First-principles data

Within r²SCAN, of the electrons alone, at long wavelengths, fergusonite NbHoO₄ is found to have an optical index n of 2.123 and a birefringence Δn of 0.115.
TaCsF₆ [Ia3̄] was studied in r²SCAN, of the electrons alone, at long wavelengths, where its optical index n equals 1.415 and its birefringence Δn equals 0.000.